Formula, Space group, Theory, Result, measured
intermetallic SrHg₄, Imma, r²SCAN, width of the spectral range with hyperbolic behavior 0.00 eV; C* value in CIELAB colour space 7; lightness L* 80; a* (CIE 1976 L*a*b*) 6; yellowness (b*) -4; minimum ħω_p over polarizations 4.70 eV, -
Cr2AlC MAX phase, P63/mmc, r²SCAN, shear modulus μ 133.8 GPa; Young's modulus 317 GPa, "shear modulus 116 GPa (sample of density 5.1 g/cm3), Young's modulus 285 GPa (ceramic)"